With r2SCAN meta-GGA, we obtain for Li<sub>4</sub>GeO<sub>4</sub> (C2/c, No. 15) a calculated E<sub>g</sub>^dir of 4.90 eV. With r2SCAN meta-GGA, we obtain for Cu7O8 (Fmmm) (remark: the magnetic order is undecided) a largest site-resolved magnetic moment of 0.39 μB, a saturation magnetization of 0.05 T and a magnitude of the spin polarisation P at the Fermi energy of 11 %. Calculations on Pb<sub>2</sub>SnF<sub>6</sub> (P-1, No. 2) with DFT (PBE) yield a formation energy from the elements of -2.3 eV per atom. With r2SCAN meta-GGA, we obtain for ZnThTa2O8 (P2) a density of 8.58 g/cc and a cohesive energy per atom of 6.92 eV per atom.